Relaxed structures from a DFT study of Sn on Si's site at the Si core of the basal 90° Shockley partial in SiC (P63mc)

They can include metastable forms and reference structures, such as a clean host or a free molecule. Learned potentials proposed many of the starting structures, and made any amorphous part.

The defect in the dipole's cell (C448Si447Sn), relaxed in r2SCAN:
896
Lattice="19.5304 -20.1947 -1.4829 17.7455 20.1947 1.5496 0 0 12.3107" pbc="T T T"
C 7.013 -2.979 -0.084
Si 5.336 -2.254 -0.105
C 19.108 -17.969 -0.037
Si 20.905 -17.345 -0.037
C 20.985 -15.451 -0.012
C 15.697 -15.413 -0.016
Si 17.468 -14.796 -0.01
Si 22.777 -14.828 -0.005
C 17.501 -12.904 0.012
C 22.814 -12.923 0.022
Si 15.738 -12.272 0.014
Si 21.041 -12.287 0.02
Si 26.389 -12.316 0.046
C 10.428 -10.412 0.024
C 15.735 -10.394 0.033
C 21.05 -10.392 0.04
Si 13.962 -9.776 0.033
Si 19.27 -9.76 0.041
Si 24.616 -9.752 0.049
C 8.647 -7.95 0.005
Si 10.419 -7.355 0.038
C 31.822 -5.332 0.019
Si 6.936 -4.852 -0.033
Si 28.151 -4.596 0.007
C 33.773 -2.815 -0.023
Si 32.017 -2.154 -0.035
C 26.398 -10.398 0.052
C 13.939 -7.898 0.052
C 19.246 -7.864 0.061
C 24.608 -7.838 0.065
C 29.972 -7.825 0.053
Si 15.694 -7.258 0.061
Si 21.018 -7.233 0.066
Si 26.39 -7.187 0.066
C 10.412 -5.507 0.062
C 15.642 -5.375 0.086
C 20.961 -5.341 0.088
C 26.365 -5.273 0.078
Si 12.138 -4.818 0.085
Si 17.389 -4.728 0.092
Si 22.73 -4.696 0.096
C 12.083 -2.934 0.134
C 17.274 -2.835 0.117
C 22.61 -2.801 0.125
Si 15.479 -2.219 0.126
Si 20.786 -2.188 0.121
Si 26.181 -2.089 0.102
C 20.572 -0.304 0.14
Si 18.767 0.322 0.13
Si 10.321 -2.407 0.157
C 15.254 -0.334 0.154
Si 13.427 0.278 0.2
Si 24.043 0.367 0.194
C 25.838 -0.227 0.296
C 9.897 -0.574 0.453
C 8.31 -0.558 1.1
C 29.668 -0.004 1.286
C 4.441 -2.876 1.447
Si 7.891 -2.391 1.442
Si 2.718 -2.214 1.449
C 2.935 -0.318 1.409
Si 4.762 0.292 1.363
Si 31.456 0.429 1.417
C 4.94 2.183 1.428
Si 6.779 2.767 1.437
Si 18.251 -17.331 1.505
C 23.658 -15.472 1.53
C 18.331 -15.439 1.525
Si 14.836 -14.77 1.527
Si 20.112 -14.812 1.531
C 14.858 -12.889 1.549
Si 7.766 -7.349 1.538
C 7.78 -5.494 1.521
C 31.185 -2.813 1.528
Si 34.687 -2.186 1.523
Sn 29.186 -2.055 1.529
C 34.89 -0.29 1.486
Si 36.691 0.334 1.498
C 31.607 2.307 1.495
Si 33.375 2.898 1.509
Si 28.165 3.037 1.521
C 6.821 4.676 1.493
C 28.177 4.882 1.54
Si 29.949 5.459 1.537
Si 10.429 10.437 1.545
C 15.802 12.308 1.53
C 21.1 12.283 1.534
Si 17.586 12.931 1.527
Si 22.872 12.888 1.535
Si 12.246 12.966 1.524
C 17.648 14.824 1.504
C 22.91 14.764 1.511
Si 14.109 15.482 1.498
Si 19.438 15.452 1.499
C 19.561 17.349 1.467
Si 17.82 17.995 1.466
C 20.152 -12.913 1.554
C 25.488 -12.947 1.577
Si 13.092 -12.268 1.551
Si 18.384 -12.281 1.555
Si 23.712 -12.298 1.567
C 13.087 -10.402 1.568
C 18.387 -10.393 1.575
C 23.722 -10.393 1.583
Si 11.312 -9.804 1.566
Si 16.612 -9.763 1.576
Si 21.939 -9.757 1.583
Si 27.291 -9.749 1.594
C 11.301 -7.943 1.577
C 16.586 -7.874 1.597
C 21.922 -7.854 1.602
C 27.294 -7.819 1.602
Si 13.052 -7.296 1.593
Si 18.349 -7.243 1.603
Si 23.7 -7.215 1.607
Si 29.078 -7.164 1.59
C 13.017 -5.423 1.62
C 18.291 -5.356 1.626
C 23.656 -5.315 1.628
C 29.089 -5.211 1.579
Si 9.542 -4.917 1.602
Si 14.75 -4.752 1.63
Si 20.048 -4.715 1.632
Si 25.436 -4.655 1.632
Si 30.96 -4.68 1.563
C 10.511 2.084 1.649
C 21.248 2.229 1.647
C 26.434 2.385 1.636
Si 12.304 2.768 1.648
Si 17.7 2.837 1.641
Si 22.986 2.876 1.645
C 12.237 4.671 1.605
C 17.615 4.725 1.612
C 22.921 4.761 1.611
Si 8.627 5.286 1.561
Si 14.021 5.331 1.604
Si 19.379 5.365 1.608
Si 24.663 5.432 1.596
C 8.636 7.218 1.555
C 13.992 7.238 1.579
C 19.34 7.257 1.584
C 24.643 7.302 1.577
C 29.954 7.327 1.558
Si 12.204 7.863 1.57
Si 17.559 7.879 1.579
Si 22.869 7.895 1.579
Si 28.179 7.926 1.562
C 12.207 9.776 1.551
C 17.551 9.77 1.557
C 22.856 9.767 1.562
Si 15.777 10.406 1.551
Si 21.089 10.397 1.556
Si 26.396 10.382 1.566
C 9.558 -3.087 1.667
C 14.65 -2.859 1.663
C 19.928 -2.822 1.657
C 25.342 -2.753 1.669
Si 12.867 -2.26 1.682
Si 18.121 -2.202 1.657
Si 23.477 -2.161 1.669
C 17.918 -0.317 1.671
C 23.216 -0.281 1.721
Si 16.105 0.308 1.684
Si 21.416 0.337 1.683
C 15.938 2.201 1.651
C 12.577 -0.378 1.765
Si 10.705 0.185 1.893
Si 26.626 0.533 1.883
Si 7.494 0.207 2.746
Si 28.842 0.599 2.809
C 5.622 -0.36 2.873
C 19.108 -17.969 3.041
Si 20.905 -17.345 3.041
Si 6.936 -4.852 3.045
C 7.013 -2.979 2.993
Si 5.336 -2.254 2.973
C 32.251 -0.258 2.974
Si 2.078 0.321 2.957
Si 34.048 0.352 3.021
C 7.686 2.105 2.967
C 2.244 2.213 2.98
C 34.212 2.243 3.046
Si 4.058 2.826 2.975
Si 30.772 2.957 3.044
Si 5.931 5.332 3.034
C 14.98 14.84 3.045
C 20.291 14.807 3.044
Si 22.072 15.422 3.04
Si 16.784 15.465 3.039
C 16.909 17.362 3.013
C 20.985 -15.451 3.066
C 15.69 -15.423 3.061
Si 17.464 -14.801 3.067
Si 22.777 -14.828 3.073
C 17.499 -12.907 3.09
C 22.814 -12.923 3.1
Si 15.737 -12.274 3.091
Si 21.041 -12.288 3.098
Si 26.389 -12.316 3.123
C 10.428 -10.412 3.102
C 15.735 -10.395 3.111
C 21.05 -10.393 3.118
C 26.398 -10.399 3.129
Si 13.962 -9.777 3.111
Si 19.27 -9.76 3.119
Si 24.615 -9.753 3.127
C 8.647 -7.95 3.083
C 13.94 -7.899 3.129
C 19.247 -7.864 3.139
C 24.607 -7.839 3.143
C 29.973 -7.826 3.13
Si 10.419 -7.355 3.115
Si 15.694 -7.258 3.139
Si 21.018 -7.233 3.145
Si 26.389 -7.19 3.146
C 10.412 -5.507 3.14
C 31.822 -5.331 3.113
Si 28.15 -4.607 3.149
C 33.774 -2.813 3.084
Si 32.019 -2.153 3.065
C 29.005 2.43 3.051
Si 9.545 2.692 3.139
C 9.528 4.626 3.119
C 14.936 4.709 3.149
C 25.546 4.832 3.135
C 30.814 4.827 3.072
Si 11.321 5.296 3.134
Si 16.71 5.352 3.145
Si 22.03 5.381 3.145
Si 27.299 5.473 3.091
C 11.311 7.219 3.111
C 16.672 7.251 3.121
C 21.996 7.267 3.122
C 27.294 7.332 3.1
Si 9.531 7.864 3.095
Si 14.885 7.871 3.115
Si 20.22 7.883 3.119
Si 25.519 7.915 3.112
C 9.536 9.787 3.083
C 14.883 9.77 3.093
C 20.208 9.767 3.098
C 25.51 9.775 3.106
Si 13.106 10.414 3.087
Si 18.439 10.403 3.092
Si 23.737 10.387 3.099
C 13.128 12.325 3.07
C 18.459 12.299 3.07
C 23.739 12.26 3.079
Si 14.921 12.943 3.065
Si 20.235 12.918 3.068
C 15.642 -5.375 3.164
C 20.962 -5.341 3.167
C 26.363 -5.278 3.164
Si 12.138 -4.818 3.163
Si 17.389 -4.728 3.169
Si 22.73 -4.696 3.174
C 12.083 -2.934 3.211
C 17.274 -2.835 3.194
C 22.612 -2.801 3.205
C 28.048 -2.674 3.249
Si 10.321 -2.407 3.234
Si 15.479 -2.219 3.204
Si 20.786 -2.188 3.198
Si 26.182 -2.09 3.242
C 15.254 -0.334 3.232
C 20.573 -0.304 3.218
Si 18.767 0.322 3.208
C 13.245 2.17 3.2
C 18.604 2.215 3.184
C 23.867 2.259 3.19
Si 15.019 2.817 3.185
Si 20.356 2.851 3.18
Si 25.571 2.969 3.173
C 20.275 4.737 3.151
Si 13.427 0.278 3.277
Si 24.043 0.368 3.275
C 25.837 -0.224 3.382
C 9.897 -0.574 3.531
C 8.311 -0.558 4.177
C 29.619 -0.197 4.372
Si 4.762 0.292 4.441
C 4.441 -2.876 4.524
Si 7.891 -2.391 4.519
Si 2.718 -2.214 4.527
C 2.935 -0.318 4.487
Si 31.415 0.385 4.498
C 4.94 2.183 4.505
Si 6.78 2.767 4.515
C 19.561 17.349 4.546
Si 17.82 17.995 4.548
C 18.013 19.892 4.519
Si 18.247 -17.333 4.582
C 23.658 -15.472 4.608
C 18.329 -15.441 4.603
Si 14.833 -14.775 4.604
Si 20.111 -14.813 4.608
C 14.857 -12.892 4.626
C 20.151 -12.914 4.632
Si 13.091 -12.269 4.628
Si 18.383 -12.283 4.633
Si 23.712 -12.297 4.645
C 13.087 -10.403 4.645
Si 11.313 -9.803 4.643
Si 7.766 -7.349 4.615
C 7.78 -5.494 4.598
Si 30.924 -4.666 4.64
C 30.994 -2.761 4.601
Si 34.691 -2.185 4.609
Si 29.186 -2.059 4.623
C 34.89 -0.29 4.566
Si 36.691 0.334 4.577
C 31.587 2.277 4.572
Si 33.363 2.883 4.586
Si 28.163 3.037 4.608
C 6.821 4.676 4.571
C 28.176 4.881 4.622
Si 8.627 5.286 4.639
Si 29.948 5.457 4.617
C 8.636 7.218 4.633
C 29.954 7.325 4.636
Si 12.204 7.863 4.648
Si 28.179 7.926 4.64
C 12.207 9.776 4.629
C 17.551 9.77 4.635
C 22.856 9.767 4.64
Si 10.429 10.437 4.621
Si 15.777 10.406 4.629
Si 21.089 10.397 4.634
Si 26.396 10.382 4.643
C 15.801 12.308 4.608
C 21.1 12.283 4.611
Si 17.586 12.931 4.605
Si 22.872 12.888 4.612
Si 12.246 12.966 4.61
C 17.648 14.824 4.583
C 22.91 14.764 4.588
Si 14.11 15.483 4.584
Si 19.438 15.452 4.578
C 25.488 -12.947 4.654
C 18.387 -10.394 4.653
C 23.723 -10.392 4.662
Si 16.612 -9.764 4.654
Si 21.94 -9.757 4.661
Si 27.29 -9.751 4.673
C 11.301 -7.943 4.654
C 16.586 -7.875 4.674
C 21.923 -7.854 4.68
C 27.293 -7.824 4.681
Si 13.052 -7.296 4.67
Si 18.349 -7.243 4.681
Si 23.701 -7.215 4.686
Si 29.08 -7.181 4.673
C 13.017 -5.423 4.698
C 18.29 -5.356 4.704
C 23.654 -5.316 4.708
C 29.092 -5.254 4.666
Si 9.542 -4.917 4.68
Si 14.75 -4.752 4.707
Si 20.048 -4.715 4.71
Si 25.43 -4.652 4.715
C 9.558 -3.087 4.744
C 14.649 -2.859 4.74
C 19.928 -2.822 4.734
Si 18.121 -2.202 4.734
C 17.918 -0.317 4.749
C 10.511 2.085 4.726
C 15.938 2.201 4.729
C 21.248 2.229 4.724
C 26.431 2.392 4.716
Si 12.304 2.768 4.726
Si 17.7 2.837 4.719
Si 22.986 2.876 4.723
C 12.237 4.671 4.682
C 17.615 4.725 4.689
C 22.921 4.761 4.688
Si 14.021 5.331 4.682
Si 19.379 5.365 4.685
Si 24.663 5.432 4.673
C 13.992 7.238 4.657
C 19.339 7.257 4.661
C 24.643 7.302 4.655
Si 17.559 7.879 4.656
Si 22.868 7.895 4.657
C 25.314 -2.753 4.766
Si 12.867 -2.26 4.76
Si 23.467 -2.16 4.756
C 12.577 -0.378 4.843
C 23.213 -0.28 4.801
Si 16.105 0.308 4.761
Si 21.414 0.338 4.761
Si 10.705 0.185 4.971
Si 26.622 0.544 4.962
Si 7.494 0.207 5.824
Si 28.832 0.552 5.88
C 5.623 -0.36 5.951
Si 2.078 0.321 6.035
C 7.687 2.105 6.044
C 19.105 -17.97 6.118
Si 20.903 -17.346 6.118
C 20.985 -15.452 6.143
C 15.689 -15.424 6.139
Si 17.463 -14.801 6.145
Si 6.936 -4.852 6.122
C 7.014 -2.979 6.071
C 33.74 -2.812 6.146
Si 5.337 -2.254 6.051
Si 31.969 -2.152 6.131
C 32.24 -0.263 6.052
Si 34.04 0.349 6.097
C 2.244 2.213 6.058
C 34.207 2.24 6.123
C 29.008 2.4 6.118
Si 4.058 2.826 6.053
Si 30.768 2.946 6.12
C 30.812 4.819 6.148
Si 5.931 5.332 6.111
C 18.459 12.299 6.147
Si 14.923 12.941 6.144
Si 20.235 12.918 6.146
C 14.982 14.837 6.125
C 20.292 14.807 6.122
Si 22.072 15.422 6.118
Si 16.785 15.464 6.119
C 16.911 17.362 6.096
Si 22.777 -14.828 6.15
C 17.499 -12.908 6.168
C 22.814 -12.923 6.178
Si 15.736 -12.275 6.169
Si 21.041 -12.288 6.176
Si 26.389 -12.316 6.201
C 10.428 -10.411 6.179
C 15.735 -10.395 6.188
C 21.05 -10.392 6.196
C 26.398 -10.399 6.208
Si 13.962 -9.777 6.188
Si 19.27 -9.761 6.196
Si 24.618 -9.75 6.205
C 8.647 -7.95 6.161
C 13.939 -7.899 6.207
C 19.246 -7.865 6.216
C 24.612 -7.833 6.221
C 29.975 -7.833 6.21
Si 10.419 -7.355 6.193
Si 15.694 -7.258 6.216
Si 21.018 -7.233 6.222
Si 26.397 -7.181 6.223
C 10.412 -5.507 6.217
C 15.641 -5.375 6.242
C 20.961 -5.341 6.245
C 26.379 -5.258 6.239
C 31.814 -5.319 6.183
Si 12.138 -4.818 6.241
Si 17.388 -4.728 6.247
Si 28.178 -4.581 6.2
C 28.166 -2.605 6.185
Si 9.545 2.692 6.217
C 9.528 4.626 6.196
C 14.936 4.709 6.227
C 20.275 4.737 6.229
C 25.544 4.834 6.213
Si 11.321 5.295 6.211
Si 16.71 5.352 6.223
Si 22.03 5.382 6.223
Si 27.298 5.474 6.169
C 11.311 7.219 6.189
C 16.672 7.251 6.199
C 21.995 7.268 6.199
C 27.293 7.333 6.178
Si 9.531 7.864 6.172
Si 14.885 7.871 6.193
Si 20.22 7.883 6.196
Si 25.518 7.916 6.19
C 9.537 9.786 6.161
C 14.883 9.77 6.171
C 20.208 9.767 6.176
C 25.51 9.776 6.183
Si 13.106 10.413 6.166
Si 18.439 10.403 6.17
Si 23.737 10.387 6.176
C 13.13 12.322 6.15
C 23.739 12.26 6.156
Si 22.728 -4.695 6.253
C 12.084 -2.934 6.289
C 17.273 -2.835 6.271
C 22.604 -2.801 6.286
Si 10.321 -2.407 6.312
Si 15.479 -2.219 6.281
Si 20.782 -2.188 6.278
Si 26.214 -2.077 6.295
C 15.253 -0.334 6.309
C 20.572 -0.304 6.296
Si 18.766 0.322 6.286
C 13.245 2.17 6.278
C 18.604 2.215 6.262
C 23.865 2.26 6.268
Si 15.019 2.817 6.262
Si 20.356 2.851 6.258
Si 25.568 2.972 6.252
Si 13.427 0.278 6.355
Si 24.044 0.369 6.352
C 25.839 -0.219 6.458
C 9.897 -0.574 6.609
C 8.311 -0.558 7.255
C 29.623 -0.193 7.455
Si 4.763 0.292 7.518
C 4.442 -2.876 7.602
Si 7.892 -2.391 7.597
Si 2.72 -2.214 7.604
C 2.936 -0.318 7.564
C 34.884 -0.291 7.641
Si 31.414 0.386 7.577
C 4.941 2.183 7.583
Si 6.78 2.767 7.592
C 6.821 4.675 7.649
C 19.562 17.349 7.625
Si 17.82 17.995 7.626
C 18.013 19.892 7.597
Si 18.247 -17.333 7.659
C 23.658 -15.472 7.685
C 18.329 -15.441 7.68
Si 14.833 -14.775 7.682
Si 20.111 -14.813 7.686
C 14.857 -12.892 7.704
C 20.151 -12.914 7.709
C 25.488 -12.947 7.732
Si 13.091 -12.268 7.705
Si 18.383 -12.283 7.71
Si 23.712 -12.296 7.722
C 13.087 -10.403 7.723
C 18.387 -10.394 7.73
C 23.723 -10.391 7.739
Si 11.312 -9.803 7.721
Si 16.612 -9.764 7.731
Si 21.94 -9.756 7.739
Si 27.29 -9.75 7.75
C 11.301 -7.943 7.732
Si 7.766 -7.349 7.693
Si 13.052 -7.296 7.748
Si 29.08 -7.177 7.746
C 7.78 -5.494 7.676
C 29.093 -5.243 7.734
Si 30.925 -4.662 7.719
C 31 -2.76 7.685
Si 34.673 -2.186 7.679
Si 29.207 -2.051 7.66
Si 36.688 0.333 7.653
C 31.587 2.276 7.651
Si 33.361 2.883 7.665
Si 28.165 3.026 7.678
C 28.177 4.874 7.694
Si 8.627 5.286 7.716
Si 29.948 5.454 7.693
C 8.636 7.218 7.71
C 13.992 7.238 7.734
C 19.34 7.257 7.739
C 24.642 7.303 7.732
C 29.953 7.323 7.714
Si 12.205 7.862 7.726
Si 17.559 7.879 7.734
Si 22.868 7.895 7.734
Si 28.179 7.927 7.717
C 12.207 9.774 7.707
C 17.551 9.77 7.712
C 22.856 9.767 7.718
Si 10.431 10.433 7.7
Si 15.777 10.406 7.707
Si 21.089 10.397 7.711
Si 26.396 10.382 7.721
C 15.802 12.307 7.686
C 21.1 12.283 7.689
Si 17.587 12.93 7.683
Si 22.872 12.888 7.69
Si 12.243 12.971 7.684
C 17.649 14.823 7.661
C 22.91 14.764 7.666
Si 14.102 15.484 7.658
Si 19.439 15.451 7.656
C 16.585 -7.875 7.752
C 21.924 -7.852 7.758
C 27.295 -7.821 7.757
Si 18.348 -7.243 7.758
Si 23.703 -7.211 7.763
C 13.017 -5.423 7.775
C 18.289 -5.356 7.781
C 23.659 -5.312 7.784
Si 9.542 -4.917 7.758
Si 14.75 -4.752 7.785
Si 20.046 -4.715 7.788
Si 25.439 -4.647 7.788
C 9.558 -3.087 7.822
C 14.65 -2.859 7.818
C 19.923 -2.822 7.812
C 25.339 -2.747 7.826
Si 12.867 -2.26 7.838
Si 18.119 -2.202 7.812
Si 23.475 -2.158 7.825
C 17.916 -0.316 7.826
Si 16.104 0.309 7.839
Si 21.415 0.338 7.839
C 10.511 2.085 7.804
C 15.937 2.201 7.806
C 21.247 2.229 7.802
C 26.429 2.392 7.793
Si 12.304 2.768 7.804
Si 17.7 2.837 7.796
Si 22.985 2.877 7.801
C 12.238 4.671 7.76
C 17.615 4.725 7.767
C 22.92 4.761 7.766
Si 14.021 5.33 7.759
Si 19.379 5.365 7.763
Si 24.661 5.433 7.75
C 12.577 -0.378 7.92
C 23.216 -0.279 7.877
Si 10.705 0.185 8.048
Si 26.623 0.546 8.039
Si 7.494 0.207 8.902
C 5.623 -0.36 9.029
Si 28.832 0.554 8.956
C 7.014 -2.979 9.149
Si 5.337 -2.254 9.128
C 32.24 -0.263 9.13
Si 2.078 0.321 9.111
C 7.687 2.105 9.122
C 2.244 2.213 9.134
Si 4.058 2.826 9.13
C 19.108 -17.969 9.195
Si 20.905 -17.345 9.195
C 20.985 -15.451 9.22
C 15.69 -15.422 9.217
Si 17.464 -14.801 9.223
Si 22.777 -14.828 9.228
C 17.499 -12.907 9.245
Si 15.737 -12.273 9.246
C 8.647 -7.95 9.238
Si 6.936 -4.852 9.2
C 33.74 -2.812 9.225
C 28.167 -2.604 9.211
Si 31.968 -2.151 9.211
Si 34.04 0.349 9.175
C 34.207 2.24 9.201
C 29.008 2.402 9.194
Si 30.768 2.946 9.198
C 30.812 4.82 9.226
Si 5.931 5.331 9.189
Si 27.297 5.476 9.241
C 9.536 9.785 9.239
C 14.883 9.77 9.249
Si 13.106 10.414 9.242
Si 18.439 10.402 9.247
C 13.129 12.326 9.225
C 18.46 12.298 9.225
C 23.739 12.26 9.234
Si 14.922 12.943 9.221
Si 20.236 12.918 9.223
C 14.979 14.84 9.2
C 20.293 14.807 9.199
Si 22.073 15.422 9.196
Si 16.782 15.464 9.195
C 16.9 17.363 9.168
C 22.814 -12.923 9.255
Si 21.041 -12.287 9.253
Si 26.389 -12.316 9.279
C 10.428 -10.412 9.256
C 15.735 -10.394 9.265
C 21.05 -10.392 9.272
C 26.398 -10.399 9.285
Si 13.962 -9.777 9.266
Si 19.27 -9.76 9.273
Si 24.618 -9.75 9.282
C 13.939 -7.899 9.285
C 19.246 -7.864 9.293
C 24.613 -7.833 9.298
C 29.975 -7.832 9.284
Si 10.419 -7.355 9.271
Si 15.694 -7.258 9.294
Si 21.018 -7.232 9.299
Si 26.397 -7.18 9.3
C 10.412 -5.507 9.295
C 15.641 -5.375 9.319
C 20.96 -5.341 9.321
C 26.379 -5.257 9.314
C 31.814 -5.319 9.26
Si 12.138 -4.818 9.318
Si 17.388 -4.728 9.325
Si 22.728 -4.695 9.328
Si 28.178 -4.579 9.265
C 17.273 -2.835 9.35
C 18.604 2.215 9.339
C 23.865 2.261 9.346
Si 9.545 2.692 9.295
Si 15.019 2.817 9.34
Si 20.356 2.851 9.336
Si 25.567 2.974 9.329
C 9.528 4.625 9.274
C 14.936 4.709 9.305
C 20.275 4.737 9.307
C 25.544 4.836 9.289
Si 11.321 5.295 9.289
Si 16.71 5.352 9.301
Si 22.03 5.382 9.301
C 11.311 7.218 9.266
C 16.672 7.251 9.276
C 21.996 7.268 9.277
C 27.293 7.335 9.252
Si 9.53 7.863 9.25
Si 14.885 7.871 9.27
Si 20.22 7.883 9.274
Si 25.518 7.916 9.267
C 20.208 9.767 9.254
C 25.51 9.776 9.261
Si 23.737 10.387 9.254
C 12.084 -2.934 9.366
C 22.602 -2.801 9.354
Si 10.321 -2.407 9.39
Si 15.478 -2.219 9.359
Si 20.781 -2.188 9.351
Si 26.213 -2.077 9.363
C 15.253 -0.334 9.387
C 20.571 -0.304 9.372
Si 13.427 0.278 9.433
Si 18.766 0.323 9.363
Si 24.045 0.369 9.43
C 13.245 2.17 9.355
C 25.843 -0.218 9.536
C 9.897 -0.574 9.686
C 8.311 -0.558 10.333
C 29.617 -0.192 10.534
C 2.935 -0.318 10.642
Si 4.762 0.292 10.596
Si 18.251 -17.331 10.736
C 4.441 -2.876 10.679
Si 7.891 -2.391 10.675
Si 2.718 -2.214 10.681
Si 34.69 -2.186 10.749
Si 29.186 -2.054 10.702
C 34.892 -0.291 10.715
Si 36.692 0.334 10.729
Si 31.416 0.385 10.656
C 4.94 2.183 10.661
C 31.588 2.277 10.73
Si 6.779 2.767 10.67
Si 33.363 2.883 10.743
Si 28.161 3.044 10.747
C 6.821 4.675 10.726
C 17.649 14.823 10.736
C 22.91 14.764 10.744
Si 14.102 15.484 10.735
Si 19.439 15.451 10.732
C 19.562 17.348 10.699
Si 17.82 17.995 10.699
C 18.014 19.891 10.672
C 23.658 -15.472 10.763
C 18.331 -15.44 10.758
Si 14.837 -14.769 10.759
Si 20.112 -14.812 10.763
C 14.858 -12.888 10.781
C 20.151 -12.913 10.787
C 25.488 -12.946 10.81
Si 13.092 -12.267 10.783
Si 18.384 -12.281 10.788
Si 23.712 -12.297 10.799
C 13.087 -10.402 10.801
C 18.387 -10.393 10.808
C 23.723 -10.392 10.816
Si 11.312 -9.804 10.799
Si 16.612 -9.763 10.809
Si 21.939 -9.757 10.816
Si 27.29 -9.75 10.827
C 11.301 -7.943 10.81
C 16.585 -7.874 10.829
C 21.923 -7.854 10.835
C 27.294 -7.823 10.834
Si 7.766 -7.349 10.771
Si 13.052 -7.296 10.826
Si 18.349 -7.243 10.836
Si 23.7 -7.214 10.84
Si 29.08 -7.178 10.82
C 7.78 -5.494 10.754
C 29.093 -5.25 10.802
Si 9.542 -4.917 10.835
Si 30.924 -4.665 10.797
C 30.994 -2.759 10.77
C 12.237 4.671 10.838
C 17.615 4.725 10.845
C 22.921 4.761 10.844
C 28.175 4.887 10.767
Si 8.627 5.286 10.794
Si 14.021 5.33 10.837
Si 19.379 5.364 10.841
Si 24.663 5.433 10.829
Si 29.948 5.46 10.769
C 8.636 7.218 10.788
C 13.992 7.238 10.812
C 19.34 7.257 10.817
C 24.643 7.303 10.81
C 29.954 7.327 10.79
Si 12.205 7.862 10.803
Si 17.559 7.879 10.812
Si 22.868 7.895 10.812
Si 28.179 7.926 10.794
C 12.207 9.774 10.783
C 17.551 9.77 10.79
C 22.856 9.767 10.795
Si 10.43 10.434 10.776
Si 15.777 10.405 10.784
Si 21.089 10.397 10.789
Si 26.396 10.383 10.799
C 15.803 12.307 10.762
C 21.101 12.283 10.767
Si 17.587 12.93 10.759
Si 22.872 12.888 10.768
Si 12.243 12.971 10.761
C 13.017 -5.423 10.853
C 18.29 -5.356 10.859
C 23.654 -5.316 10.859
Si 14.75 -4.752 10.863
Si 20.048 -4.715 10.865
Si 25.429 -4.651 10.86
C 9.558 -3.087 10.9
C 14.649 -2.859 10.896
C 19.927 -2.822 10.889
C 25.309 -2.752 10.884
Si 12.867 -2.26 10.916
Si 18.121 -2.202 10.89
Si 23.464 -2.16 10.894
C 17.917 -0.317 10.904
Si 16.105 0.308 10.917
Si 21.414 0.338 10.915
C 10.511 2.084 10.882
C 15.938 2.201 10.884
C 21.247 2.229 10.88
C 26.429 2.397 10.868
Si 12.304 2.768 10.881
Si 17.7 2.837 10.874
Si 22.986 2.877 10.879
C 12.577 -0.378 10.998
C 23.212 -0.28 10.953
Si 10.705 0.185 11.126
Si 26.625 0.551 11.119
Si 7.494 0.207 11.979
Si 28.843 0.606 12.021
C 5.622 -0.36 12.106
C 28.046 -2.659 12.159
C 32.257 -0.261 12.205
Si 2.078 0.321 12.189
Si 34.051 0.351 12.249
C 7.686 2.105 12.2
C 2.244 2.213 12.212
Si 4.058 2.826 12.208
C 16.911 17.361 12.241
C 34.213 2.243 12.278
C 29.008 2.443 12.259
Si 30.773 2.962 12.273
C 30.816 4.831 12.302
Si 5.931 5.332 12.266
Si 27.299 5.475 12.321
C 11.311 7.219 12.344
C 27.294 7.333 12.332
Si 9.531 7.864 12.328
Si 14.885 7.871 12.348
Si 25.518 7.916 12.345
C 9.537 9.787 12.317
C 14.884 9.77 12.326
C 20.208 9.767 12.331
C 25.51 9.776 12.339
Si 13.106 10.412 12.319
Si 18.439 10.403 12.325
Si 23.737 10.387 12.332
C 13.13 12.322 12.3
C 18.459 12.299 12.302
C 23.739 12.26 12.312
Si 14.923 12.941 12.297
Si 20.235 12.918 12.301
C 14.982 14.837 12.274
C 20.292 14.807 12.277
Si 22.072 15.422 12.273
Si 16.784 15.464 12.271
C 13.245 2.17 12.433
C 18.604 2.215 12.417
C 23.866 2.259 12.423
Si 9.545 2.692 12.372
Si 15.019 2.817 12.418
Si 20.356 2.851 12.414
Si 25.569 2.971 12.407
C 9.528 4.626 12.352
C 14.936 4.709 12.383
C 20.275 4.737 12.385
C 25.545 4.834 12.369
Si 11.321 5.295 12.367
Si 16.71 5.352 12.379
Si 22.03 5.382 12.378
C 16.672 7.251 12.354
C 21.996 7.267 12.355
Si 20.22 7.883 12.352
C 18.013 19.892 13.751
